Simulation summary

crystal  space group  functional  result  lab value
rutile magnesium fluoride  -  r²SCAN+rVV10  formation energy from the elements -3.87 eV atom⁻¹  formation enthalpy = -3.802 eV/atom (298 K)
tetragonal Mg2Na4SiAs4  I-42m  r²SCAN  ρ 3.03 g/cm3; E_compound − E_competing phases 46 meV per atom; cohesive energy E_c 2.77 eV atom⁻¹  -